Within HISS, low-density amorphous InGaZnO4 (5.53 g/cm³) containing one interstitial O2 molecule (mean across sites adjacent to voids) (remark: a learned potential made the glass; not checked against measurements, and a related check on crystals missed) is found to have an effective U of the defect of 0.32 eV.